{"formula": "triclinic ordered Ba0.5Sr1.5SiO4", "sg": "P-1", "xc": "DFT (r2SCAN)", "magnetic moment [μB/atom]": 0.00}
{"formula": "orthorhombic AgAlSeTe(101)", "sg": "I212121", "xc": "r2SCAN+rVV10", "E_surf [J/m^2]": 0.50}
{"formula": "orthorhombic Ga5InN6", "sg": "Pmn21", "xc": "hybrid DFT (HSE06)", "theoretical energy gap [eV]": 2.62}
{"formula": "hexagonal AlSb(11-20)", "sg": "P63mc", "xc": "DFT (r2SCAN)", "E_surf [J/m^2]": 0.61}
{"formula": "KMgHF2", "sg": "P4/mmm", "xc": "r2SCAN+rVV10", "volume [Å^3/atom]": 12.5}
{"formula": "ferroelectric LiNbO3", "sg": "R3c", "xc": "DD-r2SCANH with spin-orbit coupling", "theoretical energy gap [eV]": 5.68, "experiment": "band gap = 4.0 eV (approximate)"}
{"formula": "wurtzite AlP", "sg": "P63mc", "xc": "hybrid DFT (HSE06)", "volume [Å^3/atom]": 20.6}
{"formula": "orthorhombic O2Si", "sg": "Fddd", "xc": "DFT (r2SCAN)", "ρ [g cm⁻³]": 2.89, "formation energy ΔEcp relative to the most competing phases [meV per atom]": 16, "cohesive energy [eV per atom]": 6.46, "experiment": "O2Si (amorphous, fused quartz glass): density = 2.2 g/cm³ (293 K); O2Si (phase not stated): cohesive energy = 1857 kJ/mol (atomisation enthalpy)"}
{"formula": "monoclinic Be2CdTe3", "sg": "Cc", "xc": "r2SCAN+rVV10", "compression modulus [GPa]": 54}
{"formula": "KTlS", "sg": "Pnma", "xc": "DFT-PBEsol", "magnetic moment [μB/atom]": 0.00}
{"formula": "tetragonal BNi2(112)", "sg": "I4/mcm", "case": "spin-unpolarized", "xc": "DFT (r2SCAN)", "electron work function [eV]": 4.88}
{"formula": "CaFe3PtSb12", "sg": "R-3", "case": "temperature: 300", "xc": "Boltzmann equation in PET-MAD, on a structure that the potential relaxed and DFT didn't", "average lattice thermal conductivity at 300 K from the Boltzmann transport equation with a machine-learned potential [W/mK]": 4.17, "phonon thermal conductivity in the direction of highest conductivity at 300 K from Boltzmann transport calculations with an ML potential [W/mK]": 4.51, "MLIP-BTE phonon thermal conductivity at 300 K, minimised over all directions [W/mK]": 4.00, "MLIP-based Boltzmann-transport lattice thermal conductivity anisotropy (highest/lowest direction) at 300 K": 1.13, "directionally averaged lattice thermal conductivity κL of the isotopically pure crystal at 300 K from the phonon BTE with an ML potential [W/mK]": 4.19, "avg. phonon linewidth/frequency (300 K, BTE, ML potential) [%]": 0.96}